Calculated properties

a Ga dangling bond (backed by three N) with Ge in place of the Ga near the interface of SiO2 on the polar faces of GaN, 0.6 Å into the GaN from interface 1, the Ga face, (0001), of GaN against SiO2 by HISS (remark: one site in one model; the same calculation in HSE06 missed its lab check) → Fermi level position above the GaN VBM where the stable charge state changes between +1 and 0 2.23 eV
Al vacancy near the pseudomorphic Al0.25Ga0.75N/GaN(0001) interface, interface 1 (Ga-polar (0001) GaN vs Al0.25Ga0.75N), 4.2 Å into Al0.25Ga0.75N, 4 N nearest neighbours by r2SCAN (remark: one site in one model; one charge is only metastable; the defect moves or rebonds away from this site; the same calculation in HSE06 missed its lab check) → Fermi level position above the GaN VBM where the stable charge state changes between +4 and +3 -0.42 eV
an O vacancy with added H near the interface of Al2SiO5 on GaN(0001), 0.8 Å into the amorphous Al2SiO5 from interface 1, the Ga face, (0001), of GaN against Al2SiO5 by HISS (remark: one site in one model; the passivant doesn't stay bonded at the defect; the same calculation in HSE06 missed its lab check) → Fermi level position above the GaN VBM where the stable charge state changes between +3 and +1 2.28 eV
Al vacancy near the pseudomorphic Al0.5Ga0.5N/GaN(0001) interface, 6.0 Å deep in Al0.5Ga0.5N, from interface 2 (N-polar (000-1) GaN against Al0.5Ga0.5N), 4-fold N coordinated by HSE06 (remark: one site in one model; a metastable level; a broken-symmetry spin state; this method missed its lab check) → Fermi level position above the GaN VBM where the stable charge state changes between +1 and 0 0.51 eV, CTL (+1/0) depth below the GaN CBM 2.70 eV, Fermi level position above the Al0.5Ga0.5N VBM where the stable charge state changes between +1 and 0 0.97 eV, CTL (+1/0) depth below the Al0.5Ga0.5N CBM 3.17 eV